DD-r2SCAN run on 4H-silicon carbide, tantalum atom occupying a silicon lattice site (Ta_Si), in its lowest form at each charge (remark: not checked against measurements) finished: P_min (q = -1, EF at VBM), lowest principal value of the elastic dipole tensor Pij (P > 0 for expansion) = 8.6 eV, second-largest principal value of the elastic dipole tensor Pij at q = -1 with the Fermi level at the valence band edge (positive sign for expansion) = 16.6 eV, maximum principal elastic dipole, charge -1, EF − E_VBM = 0 (positive for expansion) = 16.6 eV
DD-r2SCAN run on wurtzite gallium nitride (P63mc), hydrogen–fluorine defect pair (H_i–F_N), in its lowest form at each charge (remark: the pair may not be bound; not checked against measurements) finished: P_min (q = +3, EF at VBM), lowest principal value of the elastic dipole tensor Pij (P > 0 for expansion) = 10.7 eV, second-largest principal value of the elastic dipole tensor Pij at q = +3 with the Fermi level at the valence band edge (positive sign for expansion) = 17.2 eV, maximum principal elastic dipole, charge +3, EF − E_VBM = 0 (positive for expansion) = 20.4 eV